DFT results

A Si atom (bonded to 3 N at 1.71 to 1.77 Å and 1 Se at 2.29 Å; bonded to the added Se; 2.1 Å into the amorphous Si3N4 from the interface at the metal face (0001) of Al0.25Ga0.75N) at an N dangling bond (backed by two Si and one Al) with Se in place of the N (charge +1; spin moment 1 μB; 1.4 Å into the amorphous Si3N4 from the interface at the metal face (0001) of Al0.25Ga0.75N) in a stack of Si3N4 on the polar faces of Al0.25Ga0.75N was studied in HSE (remark: one small model of the interface; its carriers may lie in a trap of the stack's own), where its ground-state Si partial charge from intrinsic atomic orbitals equals 1.31 e.

The band of the Ru-O stretch of OH bonded to Hf and Ru (mixed with the bend of OH bonded to Hf and Ru; one mode per cell) at the reacting site after the step O-H* + Ru(EtCp)(dmpd) → O-Ru(EtCp)* + Hdmpd (dmpd = 2,4-dimethylpentadienyl) on hydroxylated monoclinic HfO2(-111), with 2.3 terminal OH and 2.3 bridging OH per nm² (1.3 nm² cell) was studied in GGA-PBEsol (remark: the product may have lower forms), where its mean bond distance of the stretching bonds equals 2.075 angstrom.

A freestanding [100]-oriented nanowire, 1.02 nm in diameter, of Nb₃Al [Pm-3n] (24 atoms/cell, cell formula Al₆Nb₁₈) was studied in RPBE on rescaled r2SCAN geometries, where its DOS at EF equals 1.10 states/(eV atom).

Within ωB97M-V/SMD//B3LYP-D4, the aqueous cleavage of the Si-H bond of Si(SiH3)2F-H (a cluster model of silicon) by OH⁻ with N(CH3)4⁺ (3 further explicit waters, etchant at 1 mol/L, its parts already together, associative path) (remark: this method missed its lab check) is found to have a ΔG‡ at 25 °C (maximum rise in G from the reactants or any prior minimum) of 53.1 kJ/mol and a log₁₀(k_TST/s⁻¹) per bond (25 °C, [preassociated etchant] = 1 M) of 3.5.

one Ga atom on free-standing monolayer 1H-WSe2 with O in place of one Se of the upper face was studied in r2SCAN+rVV10 (remark: this method missed its lab check), where its −ΔE_ads at the most stable site, relative to the free atom equals 1.36 eV, its ΔETS for atom permeation, referenced to the gas-phase atom equals 2.49 eV, its energy relative to bulk Ga at its deepest site equals 1.67 eV, its formation energy of the pass-through transition state, referenced to bulk Ga equals 5.52 eV, its most favourable site energy, adatom on the perfect sheet taken as zero equals -0.43 eV and its relative energy of the pass-through transition state (zero: adatom on pristine sheet) equals 3.41 eV.

A C atom (bonded to H and 2 C, and to 2 W of the surface; one of 3 alike) of intact adsorbed HfCp(NMe2)3 on bare W(110) (coverage 0.88 per nm²) was studied in r2SCAN on r2SCAN+rVV10 geometries (remark: partly dissociated, with a bond stretched by over 18%), where its ground-state Bader charge of C equals -0.37 e, its Bader atomic charge q(C) in the core-hole final state, hole charge counted equals -1.20 e, its gain in QTAIM electron population of the adsorbate due to the core hole (exaggerates the charge transfer) equals 0.85 and its range (max − min) of C 1s shifts over like atoms in the initial-state approximation equals 0.07 eV.

Within LC-ωPBE-D3(BJ)/SMD//B3LYP-D4 with no outer waters, the aqueous conversion of [Y(C2H4O7P2)(H2O)4]⁻ (capped trigonal prismatic, singlet, ligand bound by 3 phosphoryl O, protonated at alcohol O) to [Y(C2H5O7P2)(OH)(H2O)6]⁻ (dodecahedral, singlet, ligand bound by 1 phosphoryl O, protonated at alcohol O and phosphoryl O) (balanced by liquid water; ligand, in any protonation state: 1-hydroxyethane-1,1-diphosphonate) (remark: not checked against measurements) is found to have a change in standard Gibbs free energy at 25 °C of 53.5 kJ/mol.

Within r2SCAN on HSE06 geometries, a Sr substitutional on Zr in monoclinic ZrO₂ [P2₁/c] (charge -1, spin 1/2, about C1 symmetry, nucleus: Zr with 7 O at 1.98 to 2.34 Å, 2.11 Å from the atom with the most spin) (remark: this charge is never the stable one; the isotropic part lacks core polarization; in a test radical the isotropic part was over 25% off the all-electron value) is found to have an axial hyperfine parameter b of ⁹¹Zr (defined by A∥ = a + 2b) of -1.11 MHz.

Within RPBE, Ti grain-boundary diffusion in fcc Cu along the Σ5 (210)[001] symmetric tilt boundary (remark: the same calculation in r2SCAN missed its lab check; may depend on the cell's width) is found to have a minimum activation energy over directions, referenced to bulk diffusion of -0.77 eV and a Qgb − Qv + E_seg (minimum over directions, E_seg < 0 for segregation) of -1.06 eV.

Within r2SCAN ΔSCF on r2SCAN+rVV10 geometries, a surface Si atom (bonded to 3 O, and to C of the adsorbate; 2.3 Å below the adsorbate-free surface's top heavy atom) beside reacted AlMe2Cl (split into CH3AlCl2 (with Cl from the slab, on Cl) and CH3 (on Si)) on (101) face of alpha-cristobalite (SiO₂) bearing 4.9 chlorine atoms per square nanometer (coverage 0.61 × 10¹⁴ cm⁻²) (remark: its lab check passed, but had no case like this; other products may be lower) is found to have a Si 2p3/2 binding energy (referenced to the vacuum level of the adsorbate-free surface, calibrated to one measured line) of 108.20 eV, a binding energy offset of the silicon 2p3/2 photoemission peak from the substrate's own peak of -0.84 eV, an initial-state contribution to the Si 2p3/2 core-level shift relative to the substrate peak of -0.77 eV and a Si 2p3/2 final-state shift vs. the substrate line of -0.07 eV.

the gas-phase protolysis GeCl4 + CH3SH → GeCl3SCH3 + HCl was studied in transition-state theory with Eckart tunneling on ωB97M-V//ωB97X-D3(BJ) (remark: this method missed its lab check on rates), where its log10 of the high-pressure-limit rate constant (cm³ molecule⁻¹ s⁻¹) at 100 °C equals -28.2, its log10 of the high-pressure-limit rate constant (cm³ molecule⁻¹ s⁻¹) at 200 °C equals -25.2, its log10 of the high-pressure-limit rate constant (cm³ molecule⁻¹ s⁻¹) at 300 °C equals -23.3 and its log10 of the high-pressure-limit rate constant (cm³ molecule⁻¹ s⁻¹) at 400 °C equals -21.8.

The reaction Al-O + H2O → Al-OH + H-O of one molecule with one Al-O bond in LaAlO₃ in the amorphous state (FS, typical 1.75 Å Al–O bond with attacked Al (4 O) and leaving O (2 Al, 2 La, angles to the bond 85°, 121°, 126°)) was studied in r2SCAN+rVV10 (remark: a learned potential made the glass; other bonds change too), where its Bader charge on Al at the site of attack equals 2.48 e, its Bader charge on the leaving O atom equals -1.38 e, its Bader charge on the O atom of the molecule equals -1.52 e and its transferred-H Bader charge equals 0.56 e.